| formula | symmetry | case | theory | median free path of the heat carriers [nm] | median velocity of the phonons responsible for heat conduction [km s⁻¹] | median lifetime of heat-carrying phonons [ps] |
|---|---|---|---|---|---|---|
| Ba2Gd2Si4O13 | C2/c, No. 15 | at a temperature of 300 K | DFT (r2SCAN) | 34 | 2.5 | 13 |
| AlTiN2 | P4/mmm | at 300 K | DFT (r2SCAN) | 42 | 5.8 | 7.2 |
| aluminium arsenide | - | at a temperature of 600 K | DFT (r2SCAN) | 160 | 3.2 | 43 |
| CsAgNpS3 | Cmcm, No. 63 | at a temperature of 300 K | r²SCAN+rVV10 | 21 | 1.6 | 15 |
| Gd5V2O12 | C2, No. 5 | at a temperature of 300 K | r²SCAN+U | 65 | 2.9 | 20 |
| copper(II) uranate | P21/c, No. 14 | at a temperature of 600 K | DFT (r2SCAN) | 16 | 2.5 | 5.8 |
| Ba2Zn2Sb2O | P63/mmc, No. 194 | at a temperature of 600 K | r²SCAN+rVV10 | 10 | 1.9 | 5.6 |
| BaCa2Ti2H14 | I4/mmm, No. 139 | at a temperature of 600 K | DFT (r2SCAN) | 24 | 2.9 | 8.5 |
| La4Zr3O12 | P-1 | at 300 K | DFT (r2SCAN) | 44 | 3.0 | 12 |
| Ti3O | P312, No. 149 | at a temperature of 600 K | DFT (r2SCAN) | 23 | 4.0 | 5.3 |
| UP2S7 | Fddd, No. 70 | at a temperature of 600 K | r²SCAN+rVV10 | 28 | 1.9 | 13 |
| Ru7B3 | P63mc, No. 186 | at a temperature of 300 K | DFT (r2SCAN) | 18 | 3.0 | 6.0 |
| MnTi4(PO4)6 | R-3, No. 148 | at a temperature of 300 K | r²SCAN+U | 3.9 | 2.7 | 1.4 |
| Cd2P3Cl | C2/c, No. 15 | at a temperature of 300 K | DFT (r2SCAN) | 31 | 1.9 | 14 |
| Mg14CdZnO16 | Pmmm, No. 47 | at a temperature of 300 K | DFT (r2SCAN) | 220 | 5.3 | 47 |
| Cu4ZnFeGe2S8 | Amm2 | at 600 K | DFT (r2SCAN) | 68 | 2.7 | 25 |
| Ti3SeCl7 | P3, No. 143 | at a temperature of 600 K | r²SCAN+U+rVV10 | 13 | 2.3 | 5.0 |
| indium mononitride | F-43m, No. 216 | at a temperature of 600 K | DFT (r2SCAN) | 96 | 3.1 | 25 |
| CuGaSnSe4 | I-4, No. 82 | at a temperature of 600 K | r²SCAN+rVV10 | 37 | 1.9 | 19 |
| Zn2MnS3 | Cc, No. 9 | at a temperature of 300 K | DFT (r2SCAN) | 270 | 2.7 | 91 |
| CuFeSe2 | P-42m | at 300 K | DFT (r2SCAN) | 79 | 1.9 | 40 |
| KCr3S5 | C2/m, No. 12 | at a temperature of 300 K | DFT (r2SCAN) | 23 | 2.7 | 8.9 |
| marcasite-type nickel diselenide | Pnnm, No. 58 | at a temperature of 600 K | DFT (r2SCAN) | 12 | 2.3 | 5.6 |
| MnInCrS4 | Imma, No. 74 | at a temperature of 600 K | DFT (r2SCAN) | 67 | 2.8 | 21 |
| Ba2IrO5 | Pnma, No. 62 | at a temperature of 600 K | DFT (r2SCAN) | 6.2 | 2.2 | 2.6 |
| MgZn2TeO6 | C2/c, No. 15 | at a temperature of 300 K | DFT (r2SCAN) | 35 | 2.8 | 11 |
| SrSe2 | I4/mcm, No. 140 | at a temperature of 600 K | r²SCAN+rVV10 | 6.0 | 2.1 | 2.8 |
| Sr2CaBi2 | P-3m1, No. 164 | at a temperature of 600 K | r²SCAN+rVV10 | 8.8 | 1.7 | 4.8 |
| Sr2AlO3F | P4/nmm, No. 129 | at a temperature of 300 K | DFT (r2SCAN) | 20 | 3.2 | 6.5 |
| orthorhombic lanthanum disulphide | - | at a temperature of 600 K | DFT (r2SCAN) | 11 | 2.6 | 4.2 |
| Cd4BeS5 | I-4, No. 82 | at a temperature of 300 K | DFT (r2SCAN) | 190 | 2.5 | 62 |
| Hf2Ge | I4/mcm, No. 140 | at a temperature of 600 K | DFT (r2SCAN) | 45 | 2.5 | 17 |